Calculated properties

Q: What does r2SCAN+rVV10 give for GeTeCl (P-1)?
A: The hole effective mass at 18° from [11−1] is 0.091 m0, the effective mass of holes at 17° to the b-axis is 0.46 m0 and the hole effective mass at 18° from [101] is 7.0 m0.

Q: What does r2SCAN meta-GGA give for BaSm2O4 (Pnma)?
A: The mh* (∥ b) is 3.9 m0, the hole eff. mass (a direction) is 4.2 m0 and the c-axis hole effective mass is 4.5 m0.

Q: What does r2SCAN+U give for Tl2FeP2O6 (C2/m)?
A: The mh* (∥ b) is 4.0 m0.

Q: What does r2SCAN+rVV10 give for GaZrBr7 (Pc)?
A: The mh* (∥ b) is 9.1 m0, the hole effective mass at 30° from the a* axis is 9.9 m0 and the hole effective mass at 6° from [101] is 11 m0.

Task: estimate the r2SCAN meta-GGA result for MgAlF5 (Immm).
Answer: c-axis hole effective mass 2.4 m0, mh* (∥ b) 3.1 m0 and hole eff. mass (a direction) 7.6 m0

Task: estimate the r2SCAN meta-GGA result for Sr4Al6CrO16 (I-4m2).
Answer: mh (∥ ab) 2.0 m0 and c-axis hole effective mass 1.9 m0

Task: estimate the r2SCAN meta-GGA result for Ba4Nb2TeO12 (R3m).
Answer: mh (∥ ab) 3.5 m0

Task: estimate the r2SCAN meta-GGA result for phoenicochroite (basic lead chromate).
Answer: c-axis hole effective mass 1.2 m0 and mh* (∥ b) 1.4 m0

Q: What does r2SCAN+rVV10 give for Ba3Ag2S4 (C2/m)?
A: The mh* (∥ b) is 0.57 m0, the hole effective mass at 5° from the a* axis is 2.1 m0 and the mh* (5° from c) is 8.1 m0.

Q: What does r2SCAN+U+rVV10 give for CsPmMnBr6 (P312)?
A: The mh (∥ ab) is 7.0 m0 and the c-axis hole effective mass is 9.6 m0.

Q: What does r2SCAN meta-GGA give for Na2PtO3 (Fddd)?
A: The mh* (∥ b) is 1.4 m0, the c-axis hole effective mass is 3.4 m0 and the hole eff. mass (a direction) is 3.7 m0.

Q: What does r2SCAN+U give for cobalt(II) oxide (R-3m)?
A: The mh (∥ ab) is 2.9 m0 and the c-axis hole effective mass is 3.0 m0.

Task: estimate the r2SCAN meta-GGA result for CsRbSeF6 (P3m1).
Answer: mh (∥ ab) 4.6 m0

Q: What does r2SCAN meta-GGA give for akimotoite (MgSiO3) (R-3)?
A: The mh (∥ ab) is 6.4 m0 and the c-axis hole effective mass is 2.4 m0.

Q: What does r2SCAN+U give for WOF3 (P2_12_12_1)?
A: The mh* (∥ b) is 14 m0 and the hole eff. mass (a direction) is 15 m0.

Task: estimate the r2SCAN meta-GGA result for AgCrO4 (P2_1/c).
Answer: mh* (∥ b) 8.6 m0, effective hole mass mh parallel to [10−1] 11 m0 and hole effective mass at 23° from the a* axis 21 m0

Task: estimate the r2SCAN meta-GGA result for BaSr2OsO6(O2) (P2/m).
Answer: hole effective mass at 16° from [10−1] 3.6 m0, hole effective mass at 11° from [101] 4.7 m0 and mh* (∥ b) 8.0 m0

Q: What does r2SCAN meta-GGA give for GaNbF6 (P312)?
A: The mh (∥ ab) is 2.5 m0 and the c-axis hole effective mass is 1.2 m0.

Q: What does r2SCAN+rVV10 give for Rb2SrCeS4 (P2/m)?
A: The hole effective mass at 4° from the a* axis is 0.88 m0, the mh* (∥ b) is 1.4 m0 and the mh* (4° from c) is 1.9 m0.

Q: What does r2SCAN meta-GGA give for PbHg2ZnF8 (P2/m)?
A: The hole eff. mass (a direction) is 1.5 m0 and the c-axis hole effective mass is 32 m0.

Q: What does r2SCAN meta-GGA give for Hg2(HF2)F3 (Cmcm)?
A: The c-axis hole effective mass is 1.5 m0 and the hole eff. mass (a direction) is 2.3 m0.

Task: estimate the r2SCAN meta-GGA result for Cs2ZrAs2O6 (P-3m1).
Answer: mh (∥ ab) 2.5 m0 and c-axis hole effective mass 1.6 m0

Task: estimate the r2SCAN+rVV10 result for NaGdTe4 (P4/nbm).
Answer: mh (∥ ab) 0.31 m0 and c-axis hole effective mass 8.6 m0

Task: estimate the r2SCAN+rVV10 result for Cs2NpI2Br4 (I4/mmm).
Answer: mh (∥ ab) 3.1 m0 and c-axis hole effective mass 2.9 m0

Q: What does r2SCAN meta-GGA give for Ca3Mn3N5 (P-1)?
A: The hole effective mass at 16° from [011] is 3.3 m0, the hole effective mass at 9° from [01−1] is 5.0 m0 and the hole mass 5° off the a-axis is 5.4 m0.

Q: What does r2SCAN+rVV10 give for Al2Se3 (Imm2)?
A: The hole eff. mass (a direction) is 0.37 m0, the c-axis hole effective mass is 3.1 m0 and the mh* (∥ b) is 3.4 m0.

Task: estimate the r2SCAN+rVV10 result for Bi2PdF8 (C2/m).
Answer: mh* (∥ b) 3.0 m0, hole mass 3° off the a-axis 3.5 m0 and effective mass of holes at 3° to the ab-plane normal 28 m0

Q: What does r2SCAN meta-GGA give for Ca5Al2Si3O14 (C2/c)?
A: The hole eff. mass (a direction) is 1.6 m0 and the mh* (∥ b) is 2.7 m0.

Q: What does r2SCAN+U give for Ba3CoRu2O9 (Cmcm)?
A: The hole eff. mass (a direction) is 2.5 m0, the mh* (∥ b) is 4.9 m0 and the c-axis hole effective mass is 16 m0.

Task: estimate the r2SCAN meta-GGA result for rubidium chromate (Pnma).
Answer: hole eff. mass (a direction) 7.0 m0, mh* (∥ b) 12 m0 and c-axis hole effective mass 18 m0

Task: estimate the r2SCAN meta-GGA result for K2Ag2PuS4 (C2/m).
Answer: mh* (∥ b) 0.74 m0 and hole eff. mass (a direction) 5.8 m0

Task: estimate the r2SCAN+U result for Ni2CoO2(BO3) ludwigite.
Answer: mh* (∥ b) 1.1 m0, hole eff. mass (a direction) 2.8 m0 and c-axis hole effective mass 3.2 m0